Simulation summary

1. interstitial N solute at the symmetric Σ5 (310) grain boundary with tilt axis [001] in CsCl-structure NiAl, 3.86 solute atoms per nm²: r2SCAN + Landauer transport (remark: this method missed its lab check on pure metals' clean boundaries; the solute changed the boundary's structure) specific resistance added to the clean boundary's 0.354 fΩ m², specific resistance 0.928 fΩ m², mean electron reflection probability 48.1 %, Landauer conductance per area 0.5187 ×10¹⁵ S/m²
2. Ta at the (20$\bar{2}$1)[1$\bar{2}$10] symmetric tilt boundary in hexagonal close-packed Ru, substituting for Ru, 4.18 solute atoms per nm²: r2SCAN + Landauer transport (remark: this method missed its lab check on pure metals' clean boundaries; may not be converged) specific resistance added to the clean boundary's 0.12 fΩ m², specific resistance 0.586 fΩ m², mean electron reflection probability 46.8 %, Landauer conductance per area 0.7988 ×10¹⁵ S/m²
3. S at the Σ19 (331)[1-10] symmetric tilt grain boundary in fcc Cu, interstitial, 3.59 solute atoms per nm²: PBEsol + Landauer transport (remark: the same calculation in r2SCAN missed its lab check on pure metals' clean boundaries; the solute changed the boundary's structure; may not be converged) specific resistance added to the clean boundary's 0.172 fΩ m², specific resistance 0.424 fΩ m², mean electron reflection probability 32.9 %, Landauer conductance per area 0.7766 ×10¹⁵ S/m²
4. Ru at the Σ11 (113)[1$\bar{1}$0] STGB of Ir (fcc), substituting for Ir, 1.17 solute atoms per nm²: r2SCAN + Landauer transport (remark: this method missed its lab check on pure metals' clean boundaries; the solute hardly binds there; the solute's site lies off the boundary plane; may not be converged) specific resistance added to the clean boundary's 0.007 fΩ m², specific resistance 0.291 fΩ m², mean electron reflection probability 37.2 %, Landauer conductance per area 1.278 ×10¹⁵ S/m²
5. Ni at the Σ9 (114)[1-10] symmetric tilt grain boundary in bcc Mo, substituting for Mo, 1.19 solute atoms per nm²: r2SCAN + Landauer transport (remark: this method missed its lab check on pure metals' clean boundaries) specific resistance added to the clean boundary's -0.019 fΩ m², specific resistance 0.872 fΩ m², mean electron reflection probability 51.7 %, Landauer conductance per area 0.5934 ×10¹⁵ S/m²
6. Cl substituted for Ti at the (113) twin boundary in TiSi$_{2}$ (C54 structure), 1.4 solute atoms per nm², with a the shortest axis and c the longest: PBEsol + Landauer transport (remark: the same calculation in r2SCAN missed its lab check on pure metals' clean boundaries; may not be converged) specific resistance added to the clean boundary's 0.54 fΩ m², specific resistance 2.19 fΩ m², mean electron reflection probability 56.9 %, Landauer conductance per area 0.2591 ×10¹⁵ S/m²
7. fcc Rh Σ5 (210)[001] symmetric tilt grain boundary with Ni segregant, substituting for Rh, 1.24 solute atoms per nm²: PBEsol + Landauer transport (remark: the same calculation in r2SCAN missed its lab check on pure metals' clean boundaries; what a magnetic solute adds depends strongly on the functional; the functionals differ on the solute's moment; may not be converged; its magnetic state is unsure) specific resistance added to the clean boundary's 0.031 fΩ m², specific resistance 0.348 fΩ m², mean electron reflection probability 44.9 %, Landauer conductance per area 1.289 ×10¹⁵ S/m²
8. interstitial C solute at the symmetric Σ5 (310) grain boundary with tilt axis [001] in CsCl-structure RuAl, 3.55 solute atoms per nm²: PBEsol + Landauer transport (remark: the same calculation in r2SCAN missed its lab check on pure metals' clean boundaries; the solute changed the boundary's structure; may not be converged) specific resistance added to the clean boundary's -0.34 fΩ m², specific resistance 1.90 fΩ m², mean electron reflection probability 71.4 %, Landauer conductance per area 0.3756 ×10¹⁵ S/m²